Crystal; Space group; Case; Method; Remark; dNN(K–O) at q = -2 [Å]; off-center displacement of K (charge state -2) [Å]; dNN(K–O) at q = -3 [Å]; off-center displacement of K (charge state -3) [Å]
inverse spinel zinc orthostannate; P4_122; potassium replacing tin; DFT (r2SCAN); this charge state isn't settled; 2.35; 0.22; 2.41; 0.17